{"formula": "amorphous InGaZnO4", "case": "O atom (bonded to 2 Ga and 1 Zn; 3.09 Å from the defect) at an O vacancy (charge +2; the missing O was bonded to 2 Ga and 1 Zn; nearest metals Zn at 1.6 Å, Ga at 2.3 Å, Ga at 2.3 Å, Ga at 2.6 Å and Ga at 3.2 Å)", "xc": "r²SCAN", "remark": "such values missed their lab check; a learned potential made the glass; the sign means little, as η is near 1", "electric quadrupole coupling constant C_Q of the O-17 nucleus [MHz]": -4.05, "ηQ": 0.90}